Calculated properties

Bi7AsS12 (Pm) by HSE06+D3(BJ) (remark: doubtful: it includes the strain energy of another functional's geometry) -> mixing enthalpy with respect to Pnma As₂S₃ and Pnma Bi₂S₃ 13.01 meV/atom